DFT results

At the HISS level, Fe₄Ir (I4/m, tetragonal) (under uniaxial strain of +3% in the [110] direction) shows a N(E) within ~0.2 eV of EF of 0.272 states/eV per atom, a spin polarization near the Fermi level of -29.10 %, a largest single-site spin moment (m_max) of 3.302 μ_B, a strain energy of -34.05 meV per atom and a stress along the uniaxial loading direction (positive for tension) of -0.889 GPa.